{"compound": "Cs2BiOF5", "space_group": "I4mm", "method": "DFT-HSE06", "lattice parameter a [Å]": 6.607, "D_calc [g/cm³]": 4.503, "mean nearest-neighbour distance [Å]": 2.285}
{"compound": "trigonal CsCu₃S₂", "space_group": "P-3m1", "method": "DFT-r2SCAN", "remark": "doubtful: two programs disagree under PBEsol", "E_form [eV atom⁻¹]": -0.64}